Calculated properties

- K₂Pb₂Ge₂O₇ in P3̄, neutral vacancy on the O sublattice (2-fold site), 26-atom supercell, elemental reference states: DFT-HSE06 E_form 3.7 eV
- Sc₅Ge₂Te₂ in Cmce, neutral antisite Sc on the Ge sublattice, 36-atom supercell, elemental reference states: r²SCAN+D3(BJ) E_form 3.9 eV
- Ta₂WRu in Fm3̄m, neutral antisite Ru on the W sublattice, 32-atom supercell, elemental reference states: DFT-HSE06 (remark: doubtful: it includes the strain energy of another functional's geometry) E_form -0.7 eV
- MgGeP2 in P-4m2, neutral P-on-Ge antisite, 32-atom cell, from the pure elements: MS0 E_form 1.3 eV
- In2Al5P4Sb3 in Cm, neutral P-on-Sb antisite (next to 3 Al and 1 In), 70-atom cell, from the pure elements: DFT-HSE06 (remark: doubtful: it includes the strain energy of another functional's geometry) E_form -0.7 eV
- VRhSb in F-43m, neutral Sb-on-Rh antisite, 24-atom cell, from the pure elements: DFT-r2SCAN E_form 4.2 eV
- ordered AlP₀.₅As₀.₅ in P4̄m2, neutral antisite As on the P sublattice, 32-atom supercell, elemental reference states: DFT (LDA) (remark: doubtful: it includes the strain energy of another functional's geometry) E_form 0.2 eV
- Pt3Ag3Te8 in R-3m, neutral Ag-on-Te antisite (next to 1 Ag and 3 Pt), 28-atom cell, from the pure elements: DFT-PBEsol E_form 1.6 eV